Computed values

KCsTe in F-43m was studied in DFT-PBEsol (remark: without LO-TO splitting), where its maximum zone-center phonon frequency (no LO-TO splitting) equals 86 cm⁻¹. Within DFT-HSE06, L12 Pd3V (biaxially strained by +1.6% in the (111) plane) (remark: not the ground state; without LO-TO splitting) is found to have a maximum zone-center phonon frequency (no LO-TO splitting) of 193 cm⁻¹. Zn3Mg2STe4 in R3m was studied in PET-MAD-S 1.6 (machine-learned potential) (remark: without LO-TO splitting), where its maximum zone-center phonon frequency (no LO-TO splitting) equals 316 cm⁻¹. Within DFT-PBEsol, TlMgO6Br in P312 (lattice fixed to that of MgTlO6I) (remark: without LO-TO splitting) is found to have a maximum zone-center phonon frequency (no LO-TO splitting) of 569 cm⁻¹. NiRh5 in P4/mmm was studied in DFT-r2SCAN (remark: without LO-TO splitting), where its maximum zone-center phonon frequency (no LO-TO splitting) equals 256 cm⁻¹. ordered Sc0.5Ga0.5N in P2/m (biaxially strained by -1.2% in the (100) plane) was studied in DFT-r2SCAN (remark: without LO-TO splitting), where its maximum zone-center phonon frequency (no LO-TO splitting) equals 723 cm⁻¹. AgZn3InS5 in P1 (at 1 GPa) was studied in DFT-r2SCAN (remark: without LO-TO splitting), where its maximum zone-center phonon frequency (no LO-TO splitting) equals 352 cm⁻¹. Within DFT-PBEsol, ordered Ge0.75Si0.25 in Pmma (biaxially strained by -3% in the (010) plane) (remark: without LO-TO splitting) is found to have a maximum zone-center phonon frequency (no LO-TO splitting) of 410 cm⁻¹. CsOsF6 (cesium hexafluoroosmate(V)) in R-3m (sheared by +1.2% between the [1-100] and [11-20] axes) was studied in HSE12s (remark: without LO-TO splitting), where its maximum zone-center phonon frequency (no LO-TO splitting) equals 714 cm⁻¹. Cd3MgSSe3 in R3m ((0001) plane strained biaxially by +2%, remaining dimensions unchanged) was studied in DFT-PBEsol (remark: without LO-TO splitting), where its maximum zone-center phonon frequency (no LO-TO splitting) equals 288 cm⁻¹. Within r2SCAN+D3(BJ)-ATM, Cs2PdTe2 in Immm (remark: without LO-TO splitting) is found to have a maximum zone-center phonon frequency (no LO-TO splitting) of 192 cm⁻¹. ZnLaSi in P-6m2 was studied in DFT-HSE06 (remark: without LO-TO splitting), where its maximum zone-center phonon frequency (no LO-TO splitting) equals 321 cm⁻¹. Within DFT-HSE06, Bi2Sn2ZrTi in P4mm (remark: without LO-TO splitting) is found to have a maximum zone-center phonon frequency (no LO-TO splitting) of 222 cm⁻¹. Within DFT-PBEsol, LiNbO3-type zinc metagermanate in R3c (remark: without LO-TO splitting) is found to have a maximum zone-center phonon frequency (no LO-TO splitting) of 714 cm⁻¹. Within r2SCAN+D3(BJ)-ATM, ilmenite-type cadmium metagermanate (remark: without LO-TO splitting) is found to have a maximum zone-center phonon frequency (no LO-TO splitting) of 709 cm⁻¹. Within r2SCAN+rVV10, HfTe2 (hafnium ditelluride) in P6_3mc ((0001) plane strained biaxially by +2%, remaining dimensions unchanged) (remark: without LO-TO splitting) is found to have a maximum zone-center phonon frequency (no LO-TO splitting) of 181 cm⁻¹.